Calculated properties

Crystal; Space group; Case; Method; Remark; Result
diamond cubic Si; Fd-3m; Zn on Si's site next to interstitial C, net spin 1 μB at charge -1 and 0 μB at charge -2, in a metastable form at charge -1; HSE06; "the same atoms are lower as another defect; such values missed their lab check"; "relaxation energy in charge state -1, from the equilibrium geometry of charge state -2 0.10 eV; S_HR in charge state -1, from the geometry of charge state -2 3.2; effective mode energy in charge state -1, one-dimensional -1/-2 configuration coordinate 31 meV; relaxation energy in charge state -2, from the equilibrium geometry of charge state -1 0.10 eV; S_HR in charge state -2, from the geometry of charge state -1 3.2; effective mode energy in charge state -2, one-dimensional -1/-2 configuration coordinate 31 meV"
wurtzite AlN; P63mc; vacancy of Al next to a vacancy of N, net spin 1 μB at charge +3 and 0 μB at charge +2, in a metastable form at charge +2; HISS; "the spin is unsure; may be a broken-symmetry spin state; such values missed their lab check"; "relaxation energy in charge state +3, from the equilibrium geometry of charge state +2 0.91 eV; S_HR in charge state +3, from the geometry of charge state +2 14; effective mode energy in charge state +3, one-dimensional +3/+2 configuration coordinate 56 meV; relaxation energy in charge state +2, from the equilibrium geometry of charge state +3 0.76 eV; S_HR in charge state +2, from the geometry of charge state +3 12; effective mode energy in charge state +2, one-dimensional +3/+2 configuration coordinate 57 meV"